monoclinic K₂PbZrTe₄ in #10, neutral Pb vacancy (V_Pb), 32-atom supercell, elemental reference states by rVV10 (remark: doubtful: it includes the strain energy of another functional's geometry) => defect formation energy 2.2 eV
YSc2In3N6 in Pmm2, neutral Sc-on-In antisite (site 3 of 3), 24-atom cell, from the pure elements by LDA (remark: doubtful: it includes the strain energy of another functional's geometry) => defect formation energy -4.1 eV
tetragonal MgMoPd₆ in #123, neutral Pd vacancy (V_Pd) (next to 2 Mg, 2 Mo and 8 Pd), 32-atom supercell, elemental reference states by r²SCAN+SOC (remark: doubtful: it includes the strain energy of another functional's geometry) => defect formation energy 1.9 eV
tetragonal Ga₂SSe₂ in #109, neutral Ga self-interstitial (Gaᵢ), 50-atom supercell, elemental reference states by r²SCAN+rVV10 => defect formation energy 1.8 eV
cubic Ag₄BiSb in #216, neutral Bi-on-Sb antisite defect (Bi_Sb), 48-atom supercell, elemental reference states by MACE-MPA-0 (machine-learned potential) => defect formation energy -0.3 eV
triclinic In₄Ga₂As₃Sb₃ in #1, neutral In-on-As antisite defect (In_As) (site 3 of 3), 36-atom supercell, elemental reference states by r²SCAN+D3(BJ)+SOC (remark: doubtful: it includes the strain energy of another functional's geometry) => defect formation energy 2.0 eV
Ca3GeN3 in R-3, neutral Ca vacancy, 28-atom cell, from the pure elements by LDA (remark: doubtful: it includes the strain energy of another functional's geometry) => defect formation energy 3.9 eV
PdAu3Al in C2/m, neutral Au interstitial, 30-atom cell, from the pure elements by OFR2 (remark: doubtful: it includes the strain energy of another functional's geometry) => defect formation energy 2.0 eV
monoclinic ScSbSeTe₂ in #12, neutral Te vacancy (V_Te) (next to 3 Sb), 30-atom supercell, elemental reference states by rVV10 (remark: doubtful: it relaxed to a cell whose proportions differ from the given one's by over 8%) => defect formation energy 1.3 eV
monoclinic MgGeP₂O₈ in #12, neutral Ge vacancy (V_Ge), 48-atom supercell, elemental reference states by r²SCAN => defect formation energy 11.4 eV
orthorhombic LaYAl₂O₆ in #44, neutral Y vacancy (V_Y), 40-atom supercell, elemental reference states by vdW-DF-cx (remark: doubtful: it includes the strain energy of another functional's geometry) => defect formation energy 12.9 eV
rhombohedral Tl₃AsSe₃ in #160, neutral Se-on-As antisite defect (Se_As), 28-atom supercell, elemental reference states by GGA-PBEsol => defect formation energy 1.0 eV
orthorhombic WAl₃ in #25, neutral W-on-Al antisite defect (W_Al) (site 1 of 3), 32-atom supercell, Al-rich conditions by optB86b-vdW (remark: doubtful: it includes the strain energy of another functional's geometry) => defect formation energy 1.4 eV
Ge15C in P1, neutral Ge vacancy (site 2 of 15), 32-atom cell, Ge-rich by PET-OMAD-S (machine-learned potential) => defect formation energy 2.5 eV
monoclinic Ga₂Al₆As₅Sb₃ in #8, neutral As vacancy (V_As) (site 3 of 5), 32-atom supercell, elemental reference states by LDA (remark: doubtful: it includes the strain energy of another functional's geometry) => defect formation energy 3.7 eV
monoclinic Sr₃YPt₈ in #8, neutral Pt vacancy (V_Pt) (site 4 of 4), 36-atom supercell, elemental reference states by PET-OMat-S (machine-learned potential) => defect formation energy 1.9 eV
orthorhombic Nb₁₃Au₃ in #38, neutral Au vacancy (V_Au) (next to 3 Au and 11 Nb), 32-atom supercell, Nb-rich conditions by GGA-PBEsol => defect formation energy 2.3 eV
Cs2SrMgBi2 in P-4m2, neutral Cs-on-Sr antisite, 24-atom cell, from the pure elements by HSE (remark: doubtful: it includes the strain energy of another functional's geometry) => defect formation energy 3.0 eV
tetragonal TaNi₁₄Zn in #123, neutral Zn-on-Ni antisite defect (Zn_Ni) (site 5 of 5), 32-atom supercell, elemental reference states by GGA-PBEsol => defect formation energy -0.3 eV
monoclinic TlAlI₄ in #14, neutral He interstitial (Heᵢ), 24-atom supercell, elemental reference states by revTPSS (remark: doubtful: it includes the strain energy of another functional's geometry) => defect formation energy 0.0 eV
monoclinic KMgCuS₂ in #13, neutral Mg vacancy (V_Mg), 40-atom supercell, elemental reference states by MACE-MPA-0+D3(BJ) (machine-learned potential) => defect formation energy 3.0 eV
cubic PtS₂ in #227, neutral S-on-Pt antisite defect (S_Pt), 24-atom supercell, S-rich conditions by TPSS (remark: doubtful: it includes the strain energy of another functional's geometry) => defect formation energy 1.8 eV
monoclinic Ta₃TiC₃Si in #8, neutral H interstitial (Hᵢ), 24-atom supercell, elemental reference states by LDA (remark: doubtful: it includes the strain energy of another functional's geometry) => defect formation energy -0.2 eV
tetragonal YCuIn₅ in #123, neutral Y vacancy (V_Y), 28-atom supercell, elemental reference states by PET-OMat-S (machine-learned potential) => defect formation energy 1.9 eV
BaZnBiSb in C2/m, neutral C interstitial, 32-atom cell, from the pure elements by GGA-PBEsol => defect formation energy 4.3 eV
hexagonal Zr₄C₂SbAs in #187, neutral O interstitial (Oᵢ), 32-atom supercell, elemental reference states by r²SCAN => defect formation energy -2.1 eV
monoclinic AuCu₇Sn₈ in #10, neutral H interstitial (Hᵢ), 32-atom supercell, elemental reference states by GGA-PBEsol => defect formation energy 0.7 eV
cubic Ti₆PdBi in #200, neutral Bi vacancy (V_Bi), 32-atom supercell, elemental reference states by r²SCAN => defect formation energy 3.6 eV
YAgPd6O8 in Pm-3, neutral Pd interstitial, 32-atom cell, from the pure elements by MS-B86bl (remark: doubtful: it includes the strain energy of another functional's geometry) => defect formation energy 3.6 eV
tetragonal NbW₂Mo₅ in #139, neutral Mo vacancy (V_Mo) (next to 8 Mo), 32-atom supercell, elemental reference states by PET-OMAD-S (machine-learned potential) => defect formation energy 3.6 eV
L12 PtCu₃, neutral Pt vacancy (V_Pt), 32-atom supercell, Cu-rich conditions by MACE-MPA-0 (machine-learned potential) => defect formation energy 1.2 eV
orthorhombic TiBr₂I in #38, neutral O interstitial (Oᵢ), 32-atom supercell, elemental reference states by optB88-vdW (remark: doubtful: it includes the strain energy of another functional's geometry) => defect formation energy -2.7 eV